Computed values

| crystal | space group | system | theory | remark | result |
|---|---|---|---|---|---|
| Ti2NBr | P-6m2 | O substituting for N, under -1% of biaxial strain in the (0001) plane (on the ordered crystal's own axes), 1 in 9 | PBEsol | - | density of electronic states g(E) within roughly 0.4 eV on either side of the Fermi level 0.602 states/eV per atom |
| ZrSiC$_2$ (11$\bar{2}$0) | P6$_3$mc | 6.6 Å thick film | PBEsol | doubtful: the cells may differ in a second way, such as a distortion that only some of them made, so their differences needn't come from the stated change | mean nearest-neighbour (NN) spacing 1.915 Å; minimum distance between any two atoms 1.787 Å |
| TiMo (100) | Cmmm | 9.5 Å thick film | LDA | - | calculated bandgap energy 0.0 eV |
| CsCl-type CoSi | Pm-3m | Pt substituting for Co, 25% Pt | PBEsol | - | unit-cell edge length a 2.848 Å; average nearest-neighbor distance at the 8-coordinate dopant site 2.466 Å; change in cell volume per atom 10.70 % |